DFT results

An O atom (bonded to 1 In, 1 Ga and 1 Zn; 3.43 Å from the defect) at interstitial H (charge -1; as a hydroxyl; nearest metals Zn at 2.5 Å, Zn at 2.6 Å, Ga at 2.7 Å, Zn at 2.8 Å and Ga at 3.2 Å) in amorphous InGaZnO₄ cooled from the melt at 3 K/ps was studied in LAK on r²SCAN geometries (remark: such values missed their lab check; a learned potential made the glass; metals trap two of the electrons, and in HSE06 such forms are almost never as stable as charge +1; includes a lasting rearrangement of the glass), where its C_Q(¹⁷O) equals 4.69 MHz.